Simulation summary

Task: estimate the PBEsol result for RbCuS (space group I4/mmm, tetragonal) (input structure in space group I4/mmm).
Answer: average high-frequency dielectric constant 3.547, mean long-wavelength refractive index 1.883 and double refraction (ne − no) -0.239